DFT results

| Crystal | Case | Functional | Remark | Result |
|---|---|---|---|---|
| amorphous InGaZnO4 (cooled at 3 K/ps) | O atom (bonded to 3 In; 1.77 Å from the defect) at interstitial H (charge -1; as a hydroxyl; nearest metals Ga at 2.4 Å, In at 2.5 Å, In at 2.8 Å, In at 3.2 Å and Zn at 3.3 Å) | HSE06 on r²SCAN geometries | such values missed their lab check; a learned potential made the glass; it may ionize in a larger cell; metals trap two of the electrons, and in HSE06 such forms are almost never as stable as charge +1; includes a lasting rearrangement of the glass; the sign means little, as η is near 1 | NQCC C_Q for ¹⁷O 4.46 MHz |
| a-HfO2-coated a-SiO2 (model structure 2) | O atom (bonded to 3 Hf at 1.95 to 2.25 Å; 4.6 Å into the amorphous HfO2 from the interface) in a stack | HSE | one small model of the interface | IAO partial charge on O in the ground state -0.77 e |